Calculations on HfZrSSe2Te (P1) with LDA (remark: doubtful: it includes the strain energy of another functional's geometry) yield a formation energy referenced to the Pm phases of Zr2SSe2Te and Hf2SSe2Te of 0.095 meV atom⁻¹.